Calculated properties

- orthorhombic dimolybdenum carbide (010), 6.1 Å thick: BLYP work function 3.54 eV; vs lab value: Mo2C (phase not stated): work function 4.74 eV
- Co$_{4}$CrTi (F$\bar{4}$3m, no. 216), point defect Ti$_{Co}^{×}$, 24-atom supercell, referenced to the pure elements: DFT (LDA) (remark: doubtful: it includes the strain energy of another functional's geometry) defect formation enthalpy ΔH$_{f}$ -0.79 eV
- antimony, (0001) surface slab, around 15 angstroms thick, outermost antimony swapped out for bismuth: DFT (PBE) work function 3.67 eV
- ordered GaP$_{0.5}$As$_{0.25}$Sb$_{0.25}$ (P3m1, no. 156): DFT (PBE) formation energy per atom -0.27 eV atom⁻¹